{"formula": "NiAs-type palladium antimonide(10-10) surface", "case": "film thickness 7.0 Å", "xc": "LDA", "DOS near EF (about ±0.2 eV) [states/eV per atom]": 0.805}
{"formula": "L21 Ru2FeSn(110) surface", "case": "film thickness 6.5 Å", "xc": "WC", "DOS near EF (about ±0.2 eV) [states/eV per atom]": 1.063, "spin polarization near the Fermi level [%]": 10.89, "maximum local spin moment [Bohr magnetons]": 2.957}
{"formula": "PdNiSi2(010) surface", "sg": "Pmn21", "case": "film thickness 10.7 Å", "xc": "PBE", "DOS near EF (about ±0.2 eV) [states/eV per atom]": 0.342}
{"formula": "W4SeTe7", "sg": "Pm", "case": "sheet, 2 layers", "xc": "LDA", "DOS near EF (about ±0.2 eV) [states/eV per atom]": 0.223}
{"formula": "testibiopalladite (PdSbTe)", "case": "(001) facet, film thickness 13.3 Å", "xc": "LDA", "DOS near EF (about ±0.2 eV) [states/eV per atom]": 0.456}
{"formula": "bcc strontium(001) surface", "case": "film thickness 7.0 Å", "xc": "PBEsol", "DOS near EF (about ±0.2 eV) [states/eV per atom]": 1.576}
{"formula": "hcp rhodium(0001) surface", "sg": "P63/mmc", "case": "film thickness 11.0 Å", "xc": "PBE", "DOS near EF (about ±0.2 eV) [states/eV per atom]": 1.788}
{"formula": "CaFeCoAs2(100) surface", "sg": "I-4m2", "case": "film thickness 7.8 Å", "xc": "PBE", "remark": "doubtful", "DOS near EF (about ±0.2 eV) [states/eV per atom]": 0.905}
{"formula": "Mn3Sn(0001) surface", "sg": "P63/mmc", "case": "film thickness 8.6 Å", "xc": "optB86b-vdW", "DOS near EF (about ±0.2 eV) [states/eV per atom]": 1.127, "spin polarization near the Fermi level [%]": -10.71, "maximum local spin moment [Bohr magnetons]": 2.843}
{"formula": "FeB-type YPt", "sg": "Pnma", "case": "(010) surface, 4.5 Å film", "xc": "r²SCAN+rVV10", "DOS near EF (about ±0.2 eV) [states/eV per atom]": 0.561}
{"formula": "PdNiGe2(010) surface", "sg": "Pmc21", "case": "film thickness 12.0 Å", "xc": "BLYP", "DOS near EF (about ±0.2 eV) [states/eV per atom]": 0.465}
{"formula": "Pt2GeSi(001) surface", "sg": "P21", "case": "film thickness 5.4 Å", "xc": "r²SCAN+D3(BJ)-ATM+SOC", "DOS near EF (about ±0.2 eV) [states/eV per atom]": 0.255}
{"formula": "ZnSiP2 (zinc silicon phosphide)", "sg": "P3m1", "case": "(11-20) facet, film thickness 5.6 Å", "xc": "PBE+D3(BJ)", "remark": "doubtful", "DOS near EF (about ±0.2 eV) [states/eV per atom]": 0.309}
{"formula": "rocksalt hafnium nitride(001) surface", "sg": "Fm-3m", "case": "film thickness 4.5 Å", "xc": "PBEsol", "DOS near EF (about ±0.2 eV) [states/eV per atom]": 0.462}
{"formula": "Ti2CO(11-20) surface", "sg": "R-3m", "case": "film thickness 4.5 Å", "xc": "LDA", "DOS near EF (about ±0.2 eV) [states/eV per atom]": 0.487}
{"formula": "CaAlSi", "case": "(11-20) thin film, around 10 Å in thickness, indices relative to the ordered structure's axes", "xc": "PBEsol", "DOS near EF (about ±0.2 eV) [states/eV per atom]": 0.472}
{"formula": "C40 niobium disilicide", "sg": "P6422", "xc": "LDA", "DOS near EF (about ±0.2 eV) [states/eV per atom]": 0.391}
{"formula": "MnFePBr", "sg": "Pmm2", "case": "sheet, 4 layers", "xc": "LDA", "DOS near EF (about ±0.2 eV) [states/eV per atom]": 0.738, "spin polarization near the Fermi level [%]": 30.71, "maximum local spin moment [Bohr magnetons]": 2.610}
{"formula": "CaAl2Ge2", "sg": "P-3m1", "xc": "PBE", "DOS near EF (about ±0.2 eV) [states/eV per atom]": 0.114}
{"formula": "CeB6 (cerium hexaboride)", "sg": "Pm-3m", "xc": "PBEsol", "remark": "doubtful", "DOS near EF (about ±0.2 eV) [states/eV per atom]": 0.728, "spin polarization near the Fermi level [%]": 58.46}
{"formula": "rocksalt yttrium bismuthide(001) surface", "sg": "Fm-3m", "case": "film thickness 15.6 Å", "xc": "PBE", "DOS near EF (about ±0.2 eV) [states/eV per atom]": 0.134}
{"formula": "FeCoB2", "sg": "Amm2", "xc": "PBE", "DOS near EF (about ±0.2 eV) [states/eV per atom]": 0.630, "average electron speed at the Fermi level [10⁵ m/s]": 2.048, "spin polarization near the Fermi level [%]": -31.04, "maximum local spin moment [Bohr magnetons]": 0.989, "modulus of rigidity (Hill average) [GPa]": 145.9, "E_Hill [GPa]": 376.8}
{"formula": "MgAg3(100) surface", "sg": "I4/mmm", "case": "film thickness 8.1 Å", "xc": "r2SCAN", "DOS near EF (about ±0.2 eV) [states/eV per atom]": 0.298}
{"formula": "AuCuSb2", "sg": "P-3m1", "case": "(10-10) surface, 11.1 Å film", "xc": "PBEsol", "remark": "doubtful", "DOS near EF (about ±0.2 eV) [states/eV per atom]": 0.326}